With transition-state theory on ωB97M-V//r2SCAN+rVV10, we obtain for the reaction Hf(NMe2)4 → HfC8H24N4(H)* (in which the surface's O-H bond parts, with what it took from the surface in brackets; Hf(NMe2)4 = tetrakis(dimethylamido)hafnium) on aminated monoclinic HfO2(001), with 3.8 bridging NH2 and 3.8 bridging OH per nm² (1.06 nm² cell, gas at 10 Pa) (remark: r2SCAN+rVV10 missed its lab check on sticking probabilities; crowded by its periodic images; the slab has a lower form; with estimated vibrations) a log10(k/s⁻¹) from the adsorbed state at 250 °C of 10.2.

Calculations on the reaction HfCl4 → HfCl3* + Cl* at a full inhibitor layer of (dimethylamino)dimethyl(3,3,3-trifluoropropyl)silane (bound by SiMe2(C2H4CF3)(NMe2) → SiC6H13NF3* + CH3*; 1.3 per nm²), less one molecule per cell, on pristine W(110) (1.48 nm² slab cell, gas phase at 10 Pa) with transition-state theory on rev-vdW-DF2//r2SCAN+rVV10 (remark: not checked against measurements; with estimated vibrations) yield a log10(k/s⁻¹) from the adsorbed state at 250 °C of 10.8.